DFT results

Formula & Symmetry & Theory & Result \\
\hline
Ba2Ag8S7 & Pmn21 & r²SCAN+SOC & spin splitting ΔE$_{VB}$ 0.00 meV; conduction band spin-splitting energy 0.00 meV \\
Ba3Ca2Ge2N6 & C2/c & r²SCAN+SOC & spin splitting ΔE$_{VB}$ 0.00 meV; valence-band linear Rashba/Dresselhaus spin-splitting coefficient 0.00 eV Å; conduction band spin-splitting energy 0.00 meV; conduction-band spin-splitting coefficient α 0.00 eV Å \\
BaTh(PO4)2 & C2 & r²SCAN+SOC & spin splitting ΔE$_{VB}$ 16 meV; valence-band linear Rashba/Dresselhaus spin-splitting coefficient 0.16 eV Å; conduction band spin-splitting energy 67 meV \\
SrLa$_2$SnO$_6$ & R-3 & r²SCAN+SOC & spin splitting ΔE$_{VB}$ 0.00 meV; valence-band linear Rashba/Dresselhaus spin-splitting coefficient 0.00 eV Å; conduction band spin-splitting energy 0.00 meV; conduction-band spin-splitting coefficient α 0.00 eV Å \\
ThPo2 & P-3m1 & r²SCAN+SOC & spin splitting ΔE$_{VB}$ 0.00 meV; valence-band linear Rashba/Dresselhaus spin-splitting coefficient 0.00 eV Å; conduction band spin-splitting energy 0.00 meV; conduction-band spin-splitting coefficient α 0.00 eV Å \\
YBiO2Br2 & P4mm & r²SCAN+SOC & spin splitting ΔE$_{VB}$ 21 meV; valence-band linear Rashba/Dresselhaus spin-splitting coefficient 0.22 eV Å; conduction band spin-splitting energy 16 meV; conduction-band spin-splitting coefficient α 0.46 eV Å \\
C16H20N8O8Zn & P-1 & r²SCAN+SOC & spin splitting ΔE$_{VB}$ 0.00 meV; valence-band linear Rashba/Dresselhaus spin-splitting coefficient 0.00 eV Å; conduction band spin-splitting energy 0.00 meV; conduction-band spin-splitting coefficient α 0.00 eV Å \\
IrSb$_3$S$_6$ & P2$_1$/m & r²SCAN+SOC & spin splitting ΔE$_{VB}$ 0.00 meV; valence-band linear Rashba/Dresselhaus spin-splitting coefficient 0.00 eV Å; conduction band spin-splitting energy 0.00 meV; conduction-band spin-splitting coefficient α 0.00 eV Å \\
KNa$_2$Tl$_3$F$_6$ & C2/m & r²SCAN+SOC & spin splitting ΔE$_{VB}$ 0.00 meV; valence-band linear Rashba/Dresselhaus spin-splitting coefficient 0.00 eV Å; conduction band spin-splitting energy 0.00 meV; conduction-band spin-splitting coefficient α 0.00 eV Å \\
TlSb(SO$_4$)$_2$ & P-3 & r²SCAN+SOC & spin splitting ΔE$_{VB}$ 0.00 meV; valence-band linear Rashba/Dresselhaus spin-splitting coefficient 0.00 eV Å; conduction band spin-splitting energy 0.00 meV; conduction-band spin-splitting coefficient α 0.00 eV Å \\
C$_{17}$H$_{12}$N$_2$O & P-1 & r²SCAN+SOC & spin splitting ΔE$_{VB}$ 0.00 meV; valence-band linear Rashba/Dresselhaus spin-splitting coefficient 0.00 eV Å; conduction band spin-splitting energy 0.00 meV; conduction-band spin-splitting coefficient α 0.00 eV Å \\
C$_{20}$H$_{20}$AgF$_6$N$_4$Sb & I-4 & r²SCAN+SOC & spin splitting ΔE$_{VB}$ 3 meV; conduction band spin-splitting energy 0.00 meV \\